DFT results

| Compound | Case | Theory | Remark | Most negative segregation energy among the sites, from the most stable site in bulk Ir (negative = attractive) [eV] |
|---|---|---|---|---|
| fcc Ir Σ9 (221)[11̄0] symmetrical tilt grain boundary containing H | solute coverage 1.13 atoms/nm² | r2SCAN | this method missed its lab check | -0.88 |